Calculations on EuAgSn3 [I4mm] with DFT-r2SCAN yield a computed E_gap of 0.00 eV.
Calculations on SrCa3Pb6Ga2 [R3m] with DFT (LDA) yield a computed E_gap of 0.00 eV.
Calculations on Mg3STe2 [P-3m1] (+1% biaxial strain in the (10-10) plane) with rSCAN yield a computed E_gap of 0.82 eV.
With DFT-HSE06, we obtain for TaZnGaGe [I-4m2] a computed E_gap of 0.00 eV.
Calculations on MgZn2Se3 [P31m] with MN12-SX yield a computed E_gap of 2.66 eV.
Calculations on TiCoGe [P-62m] (-3.6% uniaxial strain along [11-20]) with DFT-PBEsol yield a computed E_gap of 0.00 eV.
With DFT (LDA), we obtain for YCoAl2 [Cmcm] a computed E_gap of 0.00 eV.
Calculations on ZnNbF6 [P312] (under 20 GPa pressure) with rSCAN yield a computed E_gap of 0.00 eV.